Simulation summary

Calculations on 1-dimethylamino-2-propoxide ligand loss from Al(C2H5)(dmap)* on Al-terminated NiAl(100), leaving Al(C2H5)* and dmap* on the surface (dmap: 1-dimethylamino-2-propoxide) with RPBE//rev-vdW-DF2 (remark: this method puts whole depositions too far uphill) yield a reaction energy with each species adsorbed separately of -0.59 eV.

Calculations on the reaction N-AlH2(NMe3)* + NH3 → N-AlH(NH2)(NMe3)* + H2 (co-reactant's ligand exchange; following N-H* + AlH3(NMe3) → N-AlH2(NMe3)* + H2; the grafted Al is bonded to one N and two NH2 of the surface) on AlN(10-10), with one NH2 on each top Al and one H on each top N (0.93 nm² cell) with r2SCAN+rVV10 (remark: not checked against measurements; other bonds change too) yield a net energy change from isolated reactants to isolated products of -0.68 eV and an energy cost of releasing the product molecule from the surface into the gas phase of 0.09 eV.

Calculations on BH3(ads) → BH2(ads) + H(ads) on Ir(111) with 1.9 nm⁻² of preadsorbed hexafluoroacetylacetonate (1.61 nm² cell, hfac: hexafluoroacetylacetonate) with r2SCAN+rVV10//rev-vdW-DF2 (remark: not checked against measurements) yield a reaction energy with each species adsorbed separately of 0.04 eV.

With RPBE//rev-vdW-DF2, we obtain for CH3CHCH2(ads) → CH3CHCH(ads) + H(ads) on Al-terminated Ni2Al3(10-11) (remark: not checked against measurements) a reaction energy with each species adsorbed separately of 0.58 eV.

With optB88-vdW//rev-vdW-DF2, we obtain for SiH2Cl2(ads) → SiHCl2(ads) + H(ads) on CoSi2(111) (Si termination, Cl precoverage 9.0 nm⁻²) (supercell area of 1.12 nm²) (remark: not checked against measurements; the surface itself rearranges; may include a further rebuilding of the surface) a reaction energy with each species adsorbed separately of 1.11 eV.

With RPBE//rev-vdW-DF2, we obtain for H loss from adsorbed CH2 to give CH* and H* on the Al/Rh termination of RhAl(110) after preadsorption of 5.9 Al(CH3)/nm² (supercell area of 1.01 nm²) (remark: not checked against measurements; an adsorbed state may be short-lived) a reaction energy with each species adsorbed separately of 0.64 eV.

With rev-vdW-DF2//r2SCAN+rVV10, we obtain for the etch step (*Ge)2GeF2 + H(g) → (*Ge)GeHF2 + *Ge• (H• breaking the Ge-Ge back bond; once the site has reacted with 1 F2) on Ge(100)-(2×1), with one F on each dimer atom (1.28 nm² cell) (remark: not checked against measurements) a product energy relative to the separated reactants of -1.48 eV and an E(product) − E(separated reactants) at the best site found of -1.58 eV.

With rev-vdW-DF2, we obtain for the reaction Ti(cyclo[CCHCHCHCH])(Cp)* → Ti(Cp)* + cyclo[CCHCHCHCH]* on Si/Ti-terminated C54-TiSi2(131) (axes a < b < c) (remark: this method puts whole depositions too far uphill; an adsorbate's ring lies on the surface, and has nearly left its metal) a reaction energy with each species adsorbed separately of -0.05 eV.

Calculations on the reaction Si-H* + Ti(NMe2)4 → Si-Ti(NMe2)3* + HNMe2 (ligand exchange on a hydrogen-ended surface) on H/Si(110) at a coverage of one H on each first-layer Si (cell area 1.25 nm²) with HSE06-D3(BJ)//r2SCAN+rVV10 (remark: not checked against measurements) yield a net energy change from isolated reactants to isolated products of -0.13 eV.

Calculations on the CH3CCH* → CH3CC* + H* step on a θ-CuAl2(101) slab with mixed Al/Cu termination with optB88-vdW//rev-vdW-DF2 (remark: not checked against measurements) yield a reaction energy with each species adsorbed separately of 0.75 eV.

Calculations on CH4* → CH3* + H* over Mo(321) with a CH3 precoverage of 7.2 per nm² (supercell area of 1.11 nm²) with r2SCAN+rVV10//rev-vdW-DF2 (remark: not checked against measurements; the search may have missed a lower arrangement of the layer) yield a reaction energy with each species adsorbed separately of -0.57 eV.

Calculations on H loss from adsorbed SiH4 to give SiH3* and H* on the Ni/Si termination of NiSi(111) after preadsorption of 2.6 PF3/nm² (supercell area of 1.16 nm²) with r2SCAN+rVV10//rev-vdW-DF2 (remark: not checked against measurements) yield a reaction energy with each species adsorbed separately of -1.61 eV.

Calculations on the reaction Zr(CH3CH(CH2)CH3)Cl3* → Zr(CH3C(CH2)CH3)Cl3* + H* on Al-terminated D023-ZrAl3(110) with optB88-vdW//rev-vdW-DF2 (remark: this method puts whole depositions too far uphill) yield a reaction energy with each species adsorbed separately of 0.03 eV.

Calculations on the reaction La-O + H2O → La-OH + H-O of one molecule with one La-O bond in amorphous-phase La2O3 (averaged over 2 representative bonds) with r2SCAN+rVV10 (remark: this method missed its lab check on reaction energies; a learned potential made the glass; the search is unsure in glasses with a metal; many such bonds gave no path; at some sites the attacked bond doesn't fully break; at some sites the search may have missed a lower form) yield an energy of the product minus that of the free molecule plus the empty glass of -1.14 eV.

Calculations on conversion of the ring species cyclo[CH2CH2CH2CH2CH2CH]* to cyclo[CH2CH2CH2CH2CHCH]* with release of H* onto Al/Ru-terminated RuAl(110) with rev-vdW-DF2 (remark: not checked against measurements) yield a reaction energy with each species adsorbed separately of -0.52 eV.

Calculations on the reaction O-H* + Si2Cl6 → O-Si(SiCl3)Cl2* + HCl (first ligand exchange; SiCl3 = trichlorosilyl) on hydroxylated monoclinic ZrO2(-111), with 2.3 terminal OH, 2.3 bridging OH and 2.3 H2O per nm² (1.33 nm² cell) with rev-vdW-DF2//r2SCAN+rVV10 (remark: not checked against measurements; other bonds change too) yield a net energy change from isolated reactants to isolated products of -0.63 eV, an energy of reaction with all products still adsorbed, relative to the isolated reactants of -1.13 eV and an energy cost of releasing the product molecule from the surface into the gas phase of 0.50 eV.

With RPBE//rev-vdW-DF2, we obtain for the reaction CC(O)CHC(CF)O* → CC(O)CHC(C)O* + F* on Al/Cu-terminated η2-CuAl(001) (axes b < c < a) (remark: not checked against measurements; the surface itself rearranges) a reaction energy with each species adsorbed separately of -2.11 eV.

Calculations on MoP(PF3)4* → Mo(PF3)4* + P* on the Mo/N-terminated β-Mo2N(001) surface with r2SCAN+rVV10//rev-vdW-DF2 (remark: this method puts whole depositions too far uphill; a pose with a barely broken bond is lower) yield a reaction energy with each species adsorbed separately of -1.12 eV.

Calculations on the reaction Hf(cyclo[CCHCHCHCH])(NH)Cl* → Hf(cyclo[CCHCHCHCH])(NH)* + Cl* on Hf/N-terminated HfN(100) with rev-vdW-DF2 (remark: this method puts whole depositions too far uphill) yield a reaction energy with each species adsorbed separately of 0.61 eV.

Calculations on the formation of Ni(CO)3* and CO* from Ni(CO)4* on the Si-terminated (111) face of NiSi2 precoated with silicon at 15.6 at./nm² (supercell area of 1.15 nm²) with r2SCAN+rVV10//rev-vdW-DF2 (remark: this method puts whole depositions too far uphill) yield a reaction energy with each species adsorbed separately of 0.10 eV.

Calculations on the dissociation of adsorbed HCN into adsorbed CN and H on Pt(111) with RPBE//rev-vdW-DF2 (remark: not checked against measurements) yield a reaction energy with each species adsorbed separately of 0.24 eV.

Calculations on the etch step (*N)2(*NH)SiF + HF(g) + HF(g) → (*N)(*NH)SiF2 + *NH + HF(g) (HF breaking the Si-N back bond (to *N), with a second HF as the proton's relay) on amorphous Si3N4 with 4.3 NH2 and 4.3 NH per nm² (at the Si that starts bonded to F at 1.61, N at 1.70, N at 1.78 and N at 1.82 Å, whose 1.78 Å bond breaks, 1.16 nm² cell) with RPBE//r2SCAN+rVV10 (remark: not checked against measurements; its edge-sharing tetrahedra may be unusually reactive; one patch of a glass that a learned potential made; one site of one small amorphous model; the surface is metastable, as it has a lower form) yield a net energy change from isolated reactants to isolated products of -0.69 eV and a reaction energy ΔE_r (free reactants to adsorbed products, desorption excluded) of -1.00 eV.

With r2SCAN+rVV10, we obtain for the reaction OH* + phenol → OPh* + H2O (surface group's replacement) on OH-covered bixbyite In2O3(111), bridging OH site density 3.4 per nm² (1.78 nm² supercell) (remark: not checked against measurements; the product isn't quite the equation's) an E(separated products) − E(separated reactants) of -0.59 eV, an E(adsorbed products) − E(separated reactants), before desorption of -1.84 eV and an E_des (product) of 1.25 eV.

With optB88-vdW//rev-vdW-DF2, we obtain for the dissociation of SiH2I2* into SiHI2* and H* on the Si-terminated NbSi2(10-12) surface precovered with 13.7 Si atoms/nm² (supercell area of 1.53 nm²) (remark: not checked against measurements; the layer has a lower arrangement that the search missed) a reaction energy with each species adsorbed separately of -0.93 eV.